Computed values

DFT (r2SCAN) gives KSnTe2 (I4/mcm) a volume per atom of 35.3 Å3/atom.
the study of a defect (r2SCAN, against HSE06's band edges) predicts that interstitial H in Cd2OSe (I-42d) has a formation energy of the defect with the Fermi level at mid-gap, under growth conditions that favour it of -0.19 eV.
DFT (r2SCAN) gives Ga2Si2O7 (C2/m) a ρ of 4.46 g/cm^3, an E_compound − E_competing phases of 58 meV per atom and an atomization energy per atom of 5.68 eV atom⁻¹.
r2SCAN+rVV10 gives HfZr2N2 (P-3m1) a particle elongation (Gibbs–Wulff construction) of 1, a flatness of the equilibrium crystal shape of 1.017, a ⟨γ⟩_Wulff of 1.91 J m-2, a nanoparticle formation energy (size 5 nm) of -1.373 eV atom⁻¹ and a Wulff shape sphericity Ψ of 0.86.
r2SCAN+rVV10 predicts that Zn2SiTe4 (I-4) has a volume per atom of 29.2 Å3/atom.
DFT (PBEsol) gives the (01-1) facet of Ca7Au(O2)8 (P1) a surface energy of 0.52 J m-2.
r2SCAN+rVV10, against HSE06's band edges predicts that the point defect Ni_i in Pb2Ti3O8 (C2/m) has a donor CTL below the CB minimum of 0.87 eV and a deepest defect transition level, from the nearer of the VBM and CBM of 0.87 eV.
RPBE gives Rh3CuZn4 (I4/mmm) a hydrogen adsorption energy calculated with the RPBE functional of -0.33 eV and a ΔE_OH* (RPBE) of 0.13 eV.
DFT (r2SCAN) predicts that the (101) surface of BaPbCl2F2 (P4mm) has a surface energy of 0.41 J m-2.
DFT (r2SCAN) predicts that Ti2ReRu (Fm-3m) has a compression modulus of 234 GPa.
an independent-particle absorption spectrum (r2SCAN, shifted to HSE06's gap) predicts that silver metagermanate (P2_12_12_1) (gap: HSE06, wavelength: 589, thickness: 500) has a theoretical optical absorption edge minus bandgap of 0.04 eV, a real refractive index (589 nm) of 2.27 and a Δn at 589 nm of 0.032.
DFT (r2SCAN) gives antiperovskite Mn3ZnN a compression modulus of 131 GPa.